Simulation summary

Compound; Symmetry; Method; net magnetic moment μ [Bohr magnetons per atom]
YAlS3; Ama2; r2SCAN+rVV10; 0.00
BaPd2Bi2; P4/nmm; r²SCAN; 0.00
SnGeO3; R-3; vdW-DF-cx; 0.00
Zr2SnB2; R-3m; r²SCAN; 0.00
PdSeS; P-3m1; r2SCAN+rVV10; 0.00
SrAu; Pm-3m; r²SCAN; 0.00
LaBi3O4S2; C2/m; r²SCAN; 0.00
Fe2RuAl; F-43m; r²SCAN; 1.49
Li2PtH6 (lithium hexahydridoplatinate(IV)); Fm-3m; r2SCANh; 0.00
Na2Ca(SO4)2; C2/c; r²SCAN; 0.00
Zr4C3Se; R-3m; r²SCAN; 0.00
Re2AlSi2; I4/mmm; r²SCAN; 0.00
Li2PNS2; Cmc21; r²SCAN; 0.00
BaLu2S4; P2/m; r²SCAN; 0.00
Ge2TeI2; R-3m; HSE06+D3; 0.00
SrAu4Zn; Cmmm; r2SCAN+rVV10; 0.00
BeSn2OF4; P-1; r2SCAN+rVV10; 0.00
TiP2O6F2; P-3m1; vdW-DF3-opt2; 0.00
LiAlI4 (lithium tetraiodoaluminate); P-42c; LDA; 0.00
Ga2GeI2; I-4m2; r2SCAN+rVV10; 0.00
PbZn(BO3)Br; P3; r²SCAN; 0.00
RbSnBrF2; P21/m; r2SCAN+rVV10; 0.00
boehmite (aluminum oxyhydroxide); Cmc21; r2SCAN+rVV10; 0.00
BaCaNb4O8; Pma2; r²SCAN; 0.00